DFT results

compound	system	method	remark	result
α-cristobalite SiO2(101) with 4.9 Cl per nm²	surface Cl atom (bonded to O of the adsorbate; 0.6 Å above the adsorbate-free surface's top heavy atom) beside reacted O3 (turned into ClO3 (with Cl from the slab, on Si)), coverage 0.61 per nm²	r2SCAN ΔSCF on r2SCAN+rVV10 geometries	its lab check passed, but had no case like this; other products may be lower; less sure, as electrons probably drifted into a level that the hole pulls down	core-level Cl 2p3/2 binding energy (from the vacuum level of the adsorbate-free surface, calibrated to one measured line) 205.73 eV
Ir(111)-(2×2)-O (θ = 1/4, fcc sites)	Cl atom (in ClSn; bonded to Sn) of reacted SnCl4 (split into ClSn (on Ir) and 3 × Cl (on Ir)), surface coverage 0.98 nm⁻²	r2SCAN ΔSCF on r2SCAN+rVV10 geometries	its lab check passed, but had no case like this; other products may be lower	core-level Cl 2p3/2 binding energy (from the Fermi level, calibrated to one measured line) 197.74 eV
bare CoSi2(111), ending in a Si-Co-Si trilayer	Cl atom (bonded to W, and to Si of the surface; one of 2 alike) of intact adsorbed WOCl4, coverage 0.91 per nm²	r2SCAN ΔSCF on r2SCAN+rVV10 geometries	its lab check passed, but had no case like this; partly dissociated, with a bond stretched by over 18%; at best metastable, as a reacted form is lower	core-level Cl 2p3/2 binding energy (from the Fermi level, calibrated to one measured line) 198.69 eV
clean silicon (111) surface with its 2×2 adatom–rest-atom reconstruction	Cl atom (bonded to Si of the surface) of reacted SiCl4 (split into Cl3Si (on Si) and Cl (on Si)), surface coverage 0.65 nm⁻²	PBEsol ΔSCF on r2SCAN+rVV10 geometries	its lab check passed, but had no case like this; the real surface's full reconstruction is left out; other products may be lower	core-level Cl 2p3/2 binding energy (from the vacuum level of the adsorbate-free surface, calibrated to one measured line) 203.68 eV